α-cristobalite SiO₂(101) with a single-silanol surface concentration of 4.9 × 10¹⁴ cm⁻², reaction O-SiH(NMe2)2* + NH3 → O-Si(NH2)(NMe2)2* + H2 (co-reactant's ligand exchange; following O-H* + SiH(NMe2)3 → O-SiH(NMe2)2* + HNMe2; the grafted Si is bonded to one O of the surface), 1.63 nm² cell
functional: r2SCAN+rVV10
remark: charges from the smooth valence density
Bader charge of the reacting O atom at the transition state: -1.47 e
Bader charge of the reacting Si atom at the transition state: 3.10 e
Bader charge of the reacting N atom at the transition state: -1.52 e